{"formula": "RuRh2Co", "sg": "P4/mmm", "xc": "PBEsol+DMFT", "calculated energy gap [eV]": 0.0}